Calculated properties

## chalcopyrite silver indium diselenide (I4̄2d, #122)
r2SCAN+rVV10 results
bulk modulus K: 54 GPa
observed: bulk modulus = 42 GPa (chalcopyrite)

## Ni₂CoGa Heusler alloy
r2SCAN results
bulk modulus K: 189 GPa

## TiBeBN (P-3m1)
r2SCAN results
bulk modulus K: 249 GPa

## NiFeO₃(OH) (Pc, #7)
r2SCAN+rVV10 results
bulk modulus K: 202 GPa

## ThB₂C₂ (P4/mbm, #127)
r2SCAN results
bulk modulus K: 205 GPa

## Ru₂TiIn (Fm3̄m, #225)
r2SCAN results
bulk modulus K: 210 GPa

## cesium bromodiiodide (CsI₂Br) (Pnma, #62)
r2SCAN+rVV10 results
bulk modulus K: 12 GPa

## EuHfN₂ (Fd3̄m, #227)
r2SCAN results
bulk modulus K: 186 GPa

## Yb₂In (Pnma, #62)
r2SCAN results
bulk modulus K: 36 GPa

## LaRhTl₅ (P4/mmm, #123)
r2SCAN results
bulk modulus K: 63 GPa

## NaPd8 (I4/mmm)
r2SCAN results
bulk modulus K: 141 GPa

## RhIr3Ge2Si2 (Pm)
r2SCAN results
bulk modulus K: 193 GPa

## TaCoCuAl₄ (P4/mmm, #123)
r2SCAN results
bulk modulus K: 148 GPa

## NaCd₄As₃ (P3̄m1, #164)
r2SCAN results
bulk modulus K: 39 GPa

## Ba2CdP2 (Cmc21)
r2SCAN results
bulk modulus K: 41 GPa

## MgHf4S5 (P63/mmc)
r2SCAN results
bulk modulus K: 140 GPa

## Zr3Si2B4 (Cmmm)
PBE results
bulk modulus K: 189 GPa

## GdMg₃ (Fm3̄m, #225)
PBE results
bulk modulus K: 38 GPa

## Fe6Al2C (Fm-3m)
r2SCAN results
bulk modulus K: 158 GPa

## Y₃Ni₂Zn₂Si₄ (C2/m, #12)
r2SCAN results
bulk modulus K: 110 GPa

## europium(II) thiocyanate (Eu(SCN)₂) (C2/c, #15)
r2SCAN results
bulk modulus K: 29 GPa

## CaLaNiN₂ (Cmcm, #63), spin-paired calculation
r2SCAN results
bulk modulus K: 101 GPa

## B2O3 (Cmcm), no spin
r2SCAN+rVV10 results
bulk modulus K: 60 GPa
observed: B2O3 (amorphous): bulk modulus = 12.1 GPa (293 K)

## Ni₂Be₁₂C₃ (I4/mmm, #139), spin-paired calculation
r2SCAN results
bulk modulus K: 183 GPa